- bare W(110) versus amorphous Si3N4 with 4.3 NH2 and 4.3 NH per nm², initial uptake of tetrakis(dimethylamido)hafnium after the inhibitor (diethylamino)trimethylsilane (100 Pa; a layer with a one-molecule gap in each cell wherever it stays), precursor pressure at the surface 10 Pa: transition-state theory on r2SCAN+rVV10 (no better than guessing on published processes) (remark: this method missed its lab check on sticking probabilities; first steps on ideal surfaces, not a film's selectivity; one patch of a glass that a learned potential made; the slab has a lower form; this approach missed its lab check on selectivity; uptake on W(110) may be too high) orders of magnitude by which uptake on W(110) is faster than on Si3N4 at 150 °C 0.8, orders of magnitude by which uptake on W(110) is faster than on Si3N4 at 250 °C 2.3, orders of magnitude by which uptake on W(110) is faster than on Si3N4 at 350 °C 3.5